Calculated properties

| Formula | Symmetry | Case | Method | Remark | Result |
|---|---|---|---|---|---|
| ordered Mg0.75Hg0.25Te0.25Se0.75 | R3m | - | mBEEF | - | conduction-band effective mass 0.18 m0 |
| ordered BaScCuTe0.5Se2.5 | Amm2 | - | HSE | doubtful: it includes the strain energy of another functional's geometry | energy relative to the composition-weighted average of BaScCuTe3 and BaScCuSe3 in their Cmcm forms 20.57 meV atom⁻¹ |
| Al3B2As5 | Cm | P_As (next to 2 Al and 2 B), 1/25 substitution | TASK | - | computed largest energy gap near the Fermi level 1.417 eV; computed occupied-unoccupied gap 1.417 eV |
| Zr2I5Cl | Amm2 | Te substituting for I (site 2 of 3), 5% Te | v2-sregTM | doubtful | total spin moment per cell 0.086 Bohr magnetons; largest atomic spin magnetic moment 0.001 Bohr magnetons |